Within hybrid DFT (HSE06), VCrPt6 in P4/mmm, #123 is found to have a speed of sound (shear waves, polycrystal) of 2.263 km/s and a Debye temperature from elastic constants of 306.8 K.

BeZnSiGeAs4 in C2, #5 (C2 order) was studied in SevenNet-0+D3(BJ) (machine-learned potential), where its speed of sound (shear waves, polycrystal) equals 1.920 km/s and its Debye temperature from elastic constants equals 236.2 K.

Within DFT (r2SCAN), TaNb2MoCo8 in P3m1, #156 is found to have a speed of sound (shear waves, polycrystal) of 2.601 km/s and a Debye temperature from elastic constants of 372.3 K.

TiRuCoAl in Pmmm, #47 was studied in DFT-LDA, where its speed of sound (shear waves, polycrystal) equals 3.954 km/s and its Debye temperature from elastic constants equals 565.0 K.

Al8P5As3 in Amm2 (on the lattice of Al8P5Sb3) was studied in DFT (r2SCAN), where its speed of sound (shear waves, polycrystal) equals 4.183 km/s and its Debye temperature from elastic constants equals 478.3 K.

Ca2CoPt3 in C2/m, #12 was studied in DFT (r2SCAN), where its speed of sound (shear waves, polycrystal) equals 2.256 km/s and its Debye temperature from elastic constants equals 286.4 K.

Au2CuAlTe4 in P1, #1 was studied in PET-OMat-S (machine-learned potential), where its speed of sound (shear waves, polycrystal) equals 1.263 km/s and its Debye temperature from elastic constants equals 138.1 K.

In4AlP4Sb in Imm2, #44 was studied in DFT (PBEsol), where its speed of sound (shear waves, polycrystal) equals 2.528 km/s and its Debye temperature from elastic constants equals 284.1 K.

Ti2Cd in P6_3/mmc, #194 was studied in HSE03, where its speed of sound (shear waves, polycrystal) equals 2.729 km/s and its Debye temperature from elastic constants equals 343.3 K.

B3NP2 in P3m1, #156 was studied in DFT (PBEsol), where its speed of sound (shear waves, polycrystal) equals 7.056 km/s and its Debye temperature from elastic constants equals 1086 K.

CaLaGaSn in Amm2 was studied in DFT (r2SCAN), where its speed of sound (shear waves, polycrystal) equals 2.452 km/s and its Debye temperature from elastic constants equals 262.4 K.

VPd5Si in P4/mmm, #123 (on the lattice of TiPd5Si) was studied in DFT (PBEsol), where its speed of sound (shear waves, polycrystal) equals 2.821 km/s and its Debye temperature from elastic constants equals 384.0 K.

Within DFT (PBEsol), Al2STe2 in Imm2, #44 is found to have a speed of sound (shear waves, polycrystal) of 2.054 km/s and a Debye temperature from elastic constants of 221.7 K.

Within DFT (PBEsol), UFe6Ge6 in P6/mmm, #191 is found to have a speed of sound (shear waves, polycrystal) of 2.676 km/s and a Debye temperature from elastic constants of 375.5 K.

Within DFT (r2SCAN), Zn2SbMn3O8 in R-3m, #166 (remark: not the ground state) is found to have a speed of sound (shear waves, polycrystal) of 3.248 km/s and a Debye temperature from elastic constants of 479.7 K.

Within MACE-MPA-0 (machine-learned potential), MgLaZn2In in C2, #5 is found to have a speed of sound (shear waves, polycrystal) of 2.338 km/s and a Debye temperature from elastic constants of 272.4 K.